Computed values

With r2SCAN, we obtain for V_O near the a-Al2O3/β-Ga2O3(-201) interface (layer: amorphous Al2O3, distance from interface 1: 1.4 Å, bonded atoms: 3 Al) (remark: one site in one model; a lower structure may be missing; the same calculation in HSE06 missed its lab check) a charge transition level (CTL) +2/0 with the β-Ga2O3 VBM set to zero of 2.95 eV.
Calculations on a complex of one oxygen vacancy and 2 hydrogen atoms near the interface of amorphous SiO2 with the β-Ga2O3(-201) substrate (at a depth of 1.0 Å inside the β-Ga2O3, measured from interface 1) with TASK (remark: one site in one model; one charge is only metastable; the passivant doesn't stay bonded at the defect; includes a wider rearrangement of the stack; its depth differs with its charge; the same calculation in HSE06 missed its lab check) yield a charge transition level (CTL) +3/+2 with the β-Ga2O3 VBM set to zero of -0.03 eV.